Calculated properties

Within GGA-PBEsol, trigonal ordered Ga0.5Al0.5As(11-20) surface (P-3m1, No. 164) (film 7.5 angstroms in thickness) is found to have a surface energy per unit area of 0.45 J/m².
Within HSE, rhombohedral In5N4P(11-20) surface (R3m, No. 160) (film 3.6 angstroms in thickness) is found to have a CBM depth below vacuum of 3.80 eV.
Within HSE, tetragonal Ir2ZnGa(110) surface (P4/mmm, No. 123) (film 6.4 angstroms in thickness) is found to have an average DOS within approximately ±0.2 eV of the Fermi level of 0.319 states/eV per atom.
Ni_I^× in rhombohedral LiNi2IO6 (R3, No. 146) (supercell of 40 atoms) was studied in r²SCAN, where its mean radial displacement of the defect's first coordination shell (positive outward) equals -0.015 angstrom and its largest displacement of a host atom equals 0.175 angstrom.